DFT results

SrBa3O4 (space group Cmmm), (201) slab, terminated by SrBa3O4 over SrBa3O4, from the bulk band edges / r²SCAN / valence band maximum below the vacuum level: 3.32 eV